A neutral native P interstitial in SrLiP (P63/mmc) (24-atom supercell, elemental reference states) was studied in SOGGA, where its formation energy equals 1.42 eV.
Within PET-OMat-S (machine-learned potential), Sn-site Ca in SnCu3 (P63/mmc) (site fraction 1/6) is found to have a substitution energy of -0.07 eV.